orthorhombic TaSi$_2$ (Cmcm) | DFT-r2SCAN | density of states within about 0.2 eV of the Fermi level: 0.367 states/eV per atom | Drude plasma energy (mean over directions): 4.603 eV | resistivity times mean free path, ρλ (mean over directions): 14.14 10⁻¹⁶ Ω m²; vs experiment: TaSi2 (P6222): plasma energy 3.45 eV (optical)
tetragonal Ti$_2$IrAg (P4/mmm), on the lattice of Sc2IrAg | r2SCAN+D3(BJ)+SOC | density of states within about 0.2 eV of the Fermi level: 0.965 states/eV per atom | mean Fermi velocity: 2.328 10⁵ m/s
tetragonal Co$_2$NiAl (P4/mmm), at 12 GPa | DFT-r2SCAN | density of states within about 0.2 eV of the Fermi level: 0.625 states/eV per atom | mean Fermi velocity: 2.635 10⁵ m/s | spin polarisation near the Fermi level: -68.28 % | largest spin moment on one atom: 1.623 μB
orthorhombic Ti$_2$IrSi$_2$ (Immm) | DFT-PBEsol | density of states within about 0.2 eV of the Fermi level: 0.790 states/eV per atom | shear modulus (Hill average): 98.49 GPa | Young's modulus (Hill average): 252.1 GPa | Drude plasma energy (mean over directions): 3.762 eV | resistivity times mean free path, ρλ (mean over directions): 11.06 10⁻¹⁶ Ω m² | Poisson's ratio (Hill average): 0.280
rhombohedral Au$_3$AgZn$_4$ (R$\bar{3}$m), +1.12% shear strain between [0001] and [11-20] | DFT-HSE06 | density of states within about 0.2 eV of the Fermi level: 0.216 states/eV per atom | energy relative to the unstrained cell: 0.151 meV/atom | shear stress: 0.301 GPa
tetragonal MoP (I4$_1$md) | vdW-DF-cx | density of states within about 0.2 eV of the Fermi level: 0.608 states/eV per atom | mean Fermi velocity: 3.960 10⁵ m/s
orthorhombic SrLaRu (Cmcm) | DFT-PBEsol | density of states within about 0.2 eV of the Fermi level: 1.209 states/eV per atom | shear modulus (Hill average): 12.46 GPa | Young's modulus (Hill average): 33.15 GPa | Poisson's ratio (Hill average): 0.330 | longitudinal speed of sound in a polycrystal: 2.876 km/s | transverse speed of sound in a polycrystal: 1.448 km/s
ScNbSn (P4/nmm) | OFR2 | density of states within about 0.2 eV of the Fermi level: 0.999 states/eV per atom
orthorhombic Co$_4$AlIn$_2$Ge (Pmmm) | DFT-r2SCAN | density of states within about 0.2 eV of the Fermi level: 0.413 states/eV per atom | spin polarisation near the Fermi level: 0.87 % | largest spin moment on one atom: 0.908 μB
ZrRhPdAl (I-4m2) | DFT-PBEsol | density of states within about 0.2 eV of the Fermi level: 0.382 states/eV per atom | mean Fermi velocity: 2.627 10⁵ m/s | shear modulus (Hill average): 44.89 GPa | Young's modulus (Hill average): 124.3 GPa | elastic constant C11: 195.6 GPa | elastic constant C12: 169.9 GPa
tetragonal ordered CoGa$_{0.5}$Al$_{0.5}$ (P4/mmm) | DFT-r2SCAN | density of states within about 0.2 eV of the Fermi level: 0.490 states/eV per atom | mean Fermi velocity: 2.423 10⁵ m/s | Drude plasma energy (mean over directions): 3.894 eV | Drude plasma energy (in the basal plane): 4.072 eV | Drude plasma energy (along c): 3.511 eV | resistivity times mean free path, ρλ (mean over directions): 17.52 10⁻¹⁶ Ω m²
tetragonal SrAg$_2$Si$_2$ (I4/mmm), on the lattice of SrAg2Zn2 | LDA (VWN) | density of states within about 0.2 eV of the Fermi level: 0.348 states/eV per atom